Calculated properties

When an isolated sheet of Bi4GeSnTe8 (+1% uniaxial strain in its plane, at right angles to a shortest lattice vector) is calculated with LDA (remark: doubtful: the k-points may have missed a band edge, or a crossing of bands), the ionization potential is 5.36 eV.
When a sheet of Sc2Sb2SeS2Te3 is calculated with HSEsol, the ionization potential is 5.70 eV.
We ran PBEsol on an isolated sheet of Hf2Se6Ti (+2% uniaxial strain along a shortest lattice vector) and found that its ionization potential is 5.36 eV.
When a sheet of Pb2Sn2I7Br (+1% biaxial strain in its plane) is calculated with HSE06 (remark: doubtful), the ionization potential is 6.72 eV.
When a sheet of SnMgO2 (-1.5% uniaxial strain along a shortest lattice vector) is calculated with HSEsol (remark: doubtful), the ionization potential is 4.33 eV.
We ran PBEsol+D3(BJ) on an isolated sheet of BiSbTe3 (+3.2% biaxial strain in its plane) and found that its ionization potential is 5.18 eV.
We ran PBEsol on an isolated sheet of InTe and found that its ionization potential is 5.05 eV.
We ran PBEsol on an isolated sheet of SSb4Se5 (-0.8% uniaxial strain in its plane, at right angles to a shortest lattice vector) and found that its ionization potential is 5.71 eV.
When a sheet of SnSiS2Se2 (on the lattice of SnGeS2Se2) is calculated with r2SCAN (remark: doubtful), the ionization potential is 6.52 eV.
When an isolated sheet of MoSeTe (-0.75% uniaxial strain in its plane, at right angles to a shortest lattice vector) is calculated with revPBE (remark: doubtful), the ionization potential is 5.40 eV.
We ran optB88-vdW on a sheet of Ge2SSe (+2% biaxial strain in its plane) and found that its ionization potential is 5.15 eV.
We ran PBEsol+D3(BJ) on an isolated sheet of As2S3 (+2% uniaxial strain in its plane, at right angles to a shortest lattice vector) and found that its ionization potential is 5.65 eV.
When a sheet of SbI3 (+1.6% biaxial strain in its plane) is calculated with r2SCAN, the ionization potential is 6.46 eV.
We ran HSE06 on an isolated sheet of SSe3W2 (+0.5% biaxial strain in its plane) (remark: doubtful) and found that its ionization potential is 5.78 eV.
When a sheet of Sb2SeTe2 (+2.25% biaxial strain in its plane) is calculated with LDA (remark: doubtful), the ionization potential is 5.71 eV.
When an isolated sheet of Hf3SSe5 is calculated with HSE06, the ionization potential is 5.98 eV.
When an isolated sheet of S3SeW2 (+1.5% biaxial strain in its plane) is calculated with HSE06 (remark: doubtful), the ionization potential is 5.76 eV.
When an isolated sheet of Sb2SnTe4 is calculated with PBEsol, the ionization potential is 4.88 eV.
We ran PBEsol on an isolated sheet of Hf2S3Se5Sn2 and found that its ionization potential is 5.96 eV.
When an isolated sheet of SeSn (+1.5% biaxial strain in its plane) is calculated with HSE06, the ionization potential is 4.58 eV.
When an isolated sheet of Mo2S7SeW2 (+2% biaxial strain in its plane) is calculated with PBEsol (remark: doubtful), the ionization potential is 5.57 eV.
We ran PBEsol on an isolated sheet of SnTe2Zn (remark: doubtful) and found that its ionization potential is 4.27 eV.
When an isolated sheet of Se2Sn (+2.4% uniaxial strain in its plane, at right angles to a shortest lattice vector, other dimensions held) is calculated with PBE, the ionization potential is 6.09 eV.
We ran HSE06@PBE on an isolated sheet of As3P3Si4Sn2 and found that its ionization potential is 5.84 eV.
When an isolated sheet of Br2Cd is calculated with PBE, the ionization potential is 7.31 eV.
When an isolated sheet of MoTe4W (-0.8% biaxial strain in its plane) is calculated with HSE06, the ionization potential is 5.07 eV.
We ran HSE06@PBE on an isolated sheet of Bi2Se2Te (remark: doubtful) and found that its ionization potential is 6.23 eV.
When an isolated sheet of GeSb2Te4 is calculated with rev-vdW-DF2, the ionization potential is 5.11 eV.
We ran PBE on a sheet of MgSnS2 (+2% uniaxial strain along a shortest lattice vector) (remark: doubtful) and found that its ionization potential is 6.17 eV.
When a sheet of SnPtS4 is calculated with SCAN, the ionization potential is 6.37 eV.
We ran HSE03 on an isolated sheet of S6TiZr2 (+2.4% uniaxial strain in its plane, at right angles to a shortest lattice vector) and found that its ionization potential is 6.60 eV.
When an isolated sheet of GaIn5S6 is calculated with HSE06@PBE (remark: doubtful), the ionization potential is 6.95 eV.